Calculated properties

We ran DFT (r2SCAN) on PdCuGa in C2/m and found that its imaginary part of the dielectric constant due to interband transitions at 0.5 eV is 48, its imaginary part of the dielectric constant due to interband transitions at 0.75 eV is 29, its imaginary part of the dielectric constant due to interband transitions at 1 eV is 23, its imaginary part of the dielectric constant due to interband transitions at 1.25 eV is 15, its imaginary part of the dielectric constant due to interband transitions at 1.5 eV is 11 and its imaginary part of the dielectric constant due to interband transitions at 2 eV is 11.